| Formula | Method | Remark | Result |
|---|---|---|---|
| P6/mmm ThIr5(0001) contact to Fm-3m Li3Sb(111) | r2SCAN+rVV10 with HSE06 band edges | this method failed a lab check: a barrier's change between two metals on one substrate | electron barrier 0.723 eV; hole barrier 0.305 eV |
| Pm-3m ZrRu(110) contact to F-43m ZnS(110) | r2SCAN+rVV10 with HSE06 band edges | this method failed a lab check: a barrier's change between two metals on one substrate | electron barrier 0.545 eV; hole barrier 2.86 eV |
| Ir(001) on Zr-ended CaZrO3(010) (orthorhombic perovskite structure) | r2SCAN+rVV10 with HSE06 band edges | - | electron barrier 2.79 eV |
| Fm-3m Pt(111) contact to P2/c InTaO4(110) | r2SCAN+rVV10 with HSE06 band edges | this method failed a lab check: a barrier's change between two metals on one substrate | electron barrier 2.45 eV; hole barrier 2.91 eV |